DFT results

zinc-blende gallium monoarsenide [F4̄3m], antimony-for-arsenic substitution (SbAs) / r2SCAN / Bader charge of the Sb atom in charge state 0: -0.42 e
3R-moly disulfide, antimony-for-molybdenum substitution (SbMo) / r²SCAN+rVV10 / Bader charge of the Sb atom in charge state 0: 1.52 e / Bader charge of the Sb atom in charge state -1: 1.53 e
B₄C (tetraboron carbide) [Cm], antimony-for-carbon substitution (SbC), Wyckoff 2a site, 6-fold coordinated by B, mean neighbour distance 1.74 Å / r2SCAN / Bader charge of the Sb atom in charge state +1: 0.40 e / Bader charge of the Sb atom in charge state -1: 0.61 e
ordered Hf₀.₅Zr₀.₅O₂ [Cmmm], antimony-for-zirconium substitution (SbZr) / r2SCAN / Bader charge of the Sb atom in charge state +1: 3.10 e / Bader charge of the Sb atom in charge state -1: 2.09 e
zinc-blende gallium monophosphide, antimony-for-phosphorus substitution (SbP) / r2SCAN / Bader charge of the Sb atom in charge state 0: -0.44 e
ordered In₀.₇₅Al₀.₂₅As [P4̄3m], antimony-for-arsenic substitution (SbAs), ordered alloy / r²SCAN+rVV10 / Bader charge of the Sb atom in charge state 0: -0.88 e
zinc-blende Ge₀.₅Si₀.₅ [F4̄3m], antimony-for-silicon substitution (SbSi) / r2SCAN / Bader charge of the Sb atom in charge state +1: -0.01 e
ZnInGaO4 [R3m], Sb on Ga's site / r2SCAN (remark: this charge state isn't settled) / Bader charge of the Sb atom in charge state +2: 2.99 e / Bader charge of the Sb atom in charge state 0: 2.16 e
zinc-blende ZnSe [F-43m], Sb on Se's site / r2SCAN (remark: this charge state isn't settled) / Bader charge of the Sb atom in charge state +1: -0.18 e
rutile magnesium difluoride, antimony-for-magnesium substitution (SbMg) / r2SCAN / Bader charge of the Sb atom in charge state +3: 3.45 e / Bader charge of the Sb atom in charge state +2: 2.85 e / Bader charge of the Sb atom in charge state +1: 2.32 e / Bader charge of the Sb atom in charge state 0: 1.63 e / Bader charge of the Sb atom in charge state -1: 0.89 e / Bader charge of the Sb atom in charge state -2: 0.14 e
Pb₂ZrTiO₆ (lead zirconate titanate 50/50) [R3m], antimony-for-lead substitution (SbPb), Wyckoff 3a site, 9-fold coordinated by O, mean neighbour distance 2.77 Å / r2SCAN / Bader charge of the Sb atom in charge state +3: 2.85 e / Bader charge of the Sb atom in charge state +1: 1.95 e